Computed values

formula; symmetry; system; theory; result
HfN3TaV; P3m1; -; PET-OMAD-S (machine-learned potential); bulk elastic modulus 266 GPa
VRuCoCd; P4mm; -; PBEsol; "density of states within about 0.2 eV of the Fermi energy 0.523 states/eV per atom; shear modulus (VRH average) 75.28 GPa; isotropic Young's modulus in the Voigt–Reuss–Hill (VRH) scheme 199.3 GPa; stiffness matrix element C11 306.9 GPa; stiffness matrix element C12 155.2 GPa; stiffness matrix element C13 146.6 GPa"
NbAs; Pnma; on the lattice of MoAs; r2SCAN; "⟨dNN⟩ 2.519 Å; average Nb-site bond length (6 nearest neighbors) 2.598 Å"
Co3NiPt; R3m; -1.5% uniaxial strain along [010]; PBEsol; "density of states within about 0.2 eV of the Fermi energy 1.123 states/eV per atom; spin polarization near the Fermi level -71.31 %; maximum atom-resolved spin moment 1.795 μ_B; E(ε) − E(0) 3.031 meV atom⁻¹; uniaxial stress σ (positive in tension) -5.527 GPa"
PdV5; P4/mmm; +0.8% biaxial strain in the (001) plane; CHGNet 0.3.0 (machine-learned potential); "E(ε) − E(0) 0.888 meV atom⁻¹; average in-plane stress (tensile positive) 1.244 GPa"
ordered Cd0.2Zn0.8O; Immm; +1.5% uniaxial strain along [010]; r2SCAN; "cell parameter a 3.048 Å; unit-cell edge length b 4.501 Å; lattice constant c 15.39 Å; crystallographic density Dx 7.138 g/cm³; ⟨dNN⟩ 2.115 Å; minimum distance from Cd to its nearest neighbors 2.251 Å"
O7TaY3; Cmcm; +2.25% shear strain between [001] and [100]; evGW0@r2SCAN; computed electronic band gap 5.83 eV
C3SiTi8; R-3m; -; PBEsol; atomic volume 14.4 Å³/atom
InAl3SbAs3; P3m1; -; PBE0; computed smallest direct gap 1.718 eV
Kr; Fm-3m; -; PET-MAD-S 1.6+D3(BJ) (machine-learned potential); atomic volume 47.2 Å³/atom
Se6VW2; C2/m; -; HSE06; maximum atom-resolved spin moment 1.340 μ_B
C22H12Se4; P-1; on the lattice of C22H12S4; DD-RSH-CAM; computed smallest direct gap 2.938 eV